DFT results

| Crystal | System | Functional | Remark | Result |
|---|---|---|---|---|
| OH-terminated SiO2(101) (α-cristobalite, single silanols, 4.9 OH nm⁻²) | etch step (*O)ZrF3 + H2O(g) → *OH + ZrF3(OH)(g) (H2O breaking the last Zr-O back bond; once the site has reacted with 2 HF; Zr in place of the reacting Si atom; the site also has a dative bond to *OH), cell area 1.63 nm² | RPBE//r²SCAN+rVV10 | not checked against measurements | E_ads = E(surface + reactant) − E(surface) − E(reactant) -0.47 eV; E_rxn (non-interacting products minus non-interacting reactants) 0.37 eV; energy of the separated products relative to the separated reactants for the best site found 0.34 eV; ΔE_rxn from isolated reactants to adsorbed products (before desorption) 0.04 eV; energy required to desorb the volatile reaction product 0.33 eV |
| Si(111), with one OH on each top Si atom | reaction O-H* + Ti(NMe2)4 → O-Ti(NMe2)3* + HNMe2 (first ligand exchange), cell area 1.15 nm² | HSE06-D3(BJ)//r²SCAN+rVV10 with a ωB97M-V cluster correction | not checked against measurements | E(pre-reaction complex) − E(surface) − E(gas-phase reactant) -0.74 eV; E_rxn (non-interacting reactants to non-interacting products) -1.33 eV; E(adsorbed products before desorption) − E(separated reactants) -1.79 eV; energy change on desorption of the product molecule (adsorbed → gas) 0.46 eV |